HSE06+D3(BJ) predicts that Ta2ReS5Se (space group Cm) has a density of states within about 0.2 eV of the Fermi level of 0.301 states/eV per atom.
r2SCAN gives Au<sub>5</sub>Cu (space group Cmmm) a lattice constant a of 4.001 Å, a lattice constant b of 12.10 Å, a lattice constant c of 4.118 Å, a density of 17.46 g/cm³, a mean distance to the nearest neighbour of 2.799 Å and a shortest distance between two atoms of 2.784 Å.
rSCAN predicts that Zn5Pb3Si4 (space group P-43m) (remark: doubtful: it includes the strain energy of another functional's geometry) has an energy of mixing from Zn2Si and Pb2Si in the Fm-3m structure of 168.4 meV/atom.
r2SCAN predicts that Zr2RuPd (space group P4/mmm) has a density of states within about 0.2 eV of the Fermi level of 0.774 states/eV per atom and a mean Fermi velocity of 4.481 10⁵ m/s.